First-principles data

rhombohedral RbAuCl₂ (R3̄m) was studied in r2SCAN+rVV10, where its mean electron mass equals 0.75 electron masses. Within r2SCAN+U, BaTmCo4O7 (P1) is found to have a volume of 13.4 Å³ per atom. tetragonal Y₂Rh₃IrGe₄ (P4̄m2) was studied in r2SCAN, where its nearest neighbours (Rh–Ge) equals 2.44 Å, its nearest neighbours (Ir–Ge) equals 2.45 Å and its nearest neighbours (Y–Ge) equals 3.16 Å. Within r2SCAN, LaAu4Ge2 (Cmmm) is found to have a states at the Fermi level of 0.29 per eV per atom. Within r2SCAN shifted to the HSE06 gap, hexagonal K₆ZnO₄ (P6₃mc) is found to have a refractive index at 589 nm (across c) of 1.81 and a refractive index at 589 nm (along c) of 1.79. Within r2SCAN+rVV10, triclinic C₁₃H₁₄FNO₂S₂Si (P1̄) is found to have a distance to the next valence band of 0.10 eV. Within r2SCAN, skutterudite RhAs₃ is found to have a permittivity at 633 nm (ε1) of 28 and a permittivity at 633 nm (ε2) of 12. La3CuO (Cmcm) was studied in r2SCAN, where its field gradient Vzz (Cu) equals 3.04 ×10²¹ V/m², its field gradient's asymmetry (Cu) equals 0.54, its quadrupole coupling size (Cu) equals 16.2 MHz, its highest NQR line (Cu) equals 8.47 MHz, its field gradient Vzz (O) equals -0.23 ×10²¹ V/m² and its field gradient's asymmetry (O) equals 0.47. Within r2SCAN, hexagonal Sc₂NS (P6₃/mmc) is found to have an interband ε2 (3 eV) of 4.5 and an interband ε2 (5 eV) of 7.0. cubic Cs₂WI₆ (Fm3̄m) was studied in r2SCAN+U+rVV10, where its net moment equals 0.00 μB per atom. BaY2Se3 (P-3m1) was studied in r2SCAN+rVV10, where its unscreened plasma energy of free electrons equals 4.21 eV, its least unscreened plasma energy over polarisations equals 3.40 eV, its lowest plasmon equals 2.15 eV, its width of clear window above plasmon equals 0.98 eV, its plasmonic quality −ε1/ε2 at 633 nm equals 1.2 and its sunlight absorbed by an opaque piece equals 45 %. monoclinic ordered BaTe₀.₇₅S₀.₂₅ (P2/c) was studied in r2SCAN+rVV10, where its elastic constant (C46) equals 11.0 GPa. orthorhombic Y₂ScRu₃ (Cmmm) was studied in r2SCAN, where its wavelength (dip in reflectance) equals 420 nm and its reflectance (dip in reflectance) equals 35 %. AcBi2O4At (P4/mmm) was studied in HSE06, where its theoretical band gap equals 1.07 eV. Within r2SCAN, hexagonal CaNi₃Ge₂ (P6/mmm) is found to have a permittivity at 633 nm (ε1) of -4.7 and a permittivity at 633 nm (ε2) of 12. tetragonal BaO₂ was studied in r2SCAN, where its mean Bader basin volume (Ba) equals 22.6 Å³ and its mean Bader basin volume (O) equals 13.6 Å³. Within r2SCAN, tetragonal SrMgPdSi₂ (I4̄m2) is found to have a nearest neighbours (Si–Si) of 2.38 Å, a nearest neighbours (Mg–Si) of 2.62 Å, a nearest neighbours (Pd–Si) of 2.62 Å and a nearest neighbours (Sr–Si) of 3.24 Å. Within r2SCAN, rhombohedral La₃ScO₆ (R3̄) is found to have a shear modulus of 45.1 GPa, a Young's modulus of 121 GPa, a Poisson ratio of 0.34, a density of 5.61 g/cm³, a hydrostatic bulk modulus of 128 GPa and a universal anisotropy index of 0.44. tetragonal K₂CaNpF₈ (I4̄m2) was studied in r2SCAN+U, where its energy of formation equals -3.77 eV per atom. orthorhombic ordered W₀.₇₅Mo₀.₂₅ (Cmmm) was studied in r2SCAN, where its nearest neighbours (W–Mo) equals 2.74 Å and its nearest neighbours (W–W) equals 2.74 Å. monoclinic YAg₂SnS₄ (P2/m) was studied in r2SCAN, where its states at Fermi level with spin-orbit coupling equals 0.16 per eV per atom. Within r2SCAN shifted to the HSE06 gap, orthorhombic YCu₅S₄ (Immm) is found to have a refractive index at long wavelengths of 2.98, an electronic permittivity of 8.87, a refractive index at 589 nm of 3.27, a birefringence at long wavelengths of 0.274, a birefringence at 589 nm of 0.305 and an onset of direct absorption at 1 per μm of 1.39 eV. The 99Ru Mössbauer spectrum of monoclinic MnRuSb₆ (C2/m) was studied in r2SCAN+rVV10, where its isomer shift against Ru metal (Ru) equals -0.46 mm/s, its quadrupole coupling (Ru) equals -0.10 mm/s, its field gradient Vzz (Ru) equals -1.27 ×10²¹ V/m² and its field gradient's asymmetry (Ru) equals 0.76. Within r2SCAN+U, triclinic CoV₃O₈ (P1) is found to have an electrons per atom (filled shells, Co 3d) of 7.1, a band centre from the valence band top (filled shells, Co 3d) of -2.63 eV, an electrons per atom (filled shells, V 3d) of 2.9, a band centre from the valence band top (filled shells, V 3d) of -4.25 eV, an electrons per atom (filled shells, O 2p) of 4.8 and a band centre from the valence band top (filled shells, O 2p) of -3.74 eV. Within r2SCAN, AgV3O8 (P21/m) is found to have an electron mass (along b) of 0.99 m_e and an electron mass (at 7° from the normal to the ab plane) of 13 m_e. tetragonal NbPt₉Zn₂ (P4/mmm) was studied in r2SCAN, where its theoretical band gap with spin-orbit coupling equals 0.00 eV. K2PdC2 (P-3m1) was studied in r2SCAN, where its shear modulus equals 16.2 GPa, its Young's modulus equals 42.5 GPa, its Poisson ratio equals 0.31, its density equals 2.91 g/cm³, its hydrostatic bulk modulus equals 28.0 GPa and its universal anisotropy index equals 12. orthorhombic Hf₂TaVGe₂ (Immm) was studied in r2SCAN, where its mean Bader charge (Hf) equals 1.36 e, its mean Bader charge (Ta) equals 0.28 e, its mean Bader charge (V) equals 0.53 e and its mean Bader charge (Ge) equals -1.77 e. Within r2SCAN, monoclinic Na₃PaU₂N₆ (C2/m) is found to have a hole mass (along c) of 7.2 m_e. tetragonal RaFe₂AmO₅ (P4/nmm) was studied in r2SCAN+U, where its net moment equals 0.11 μB per atom. Within r2SCAN, orthorhombic BaNi₂Ga₃ (Cmcm) is found to have a plasma frequency of 2.98 eV, a rms Fermi velocity of 3.56 ×10⁵ m/s, a resistivity times mean free path of 21.5 ×10⁻¹⁶ Ω m², a lowest plasma frequency of 2.68 eV, a highest plasma frequency of 3.20 eV and a resistivity times mean free path along best axis of 16.3 ×10⁻¹⁶ Ω m². Within r2SCAN, tetragonal Ba₂AgAu₄Sn₃ (P4̄m2) is found to have a reflectance (450 nm) of 51 %, a reflectance (550 nm) of 62 %, a reflectance (633 nm) of 57 % and a reflectance (650 nm) of 56 %.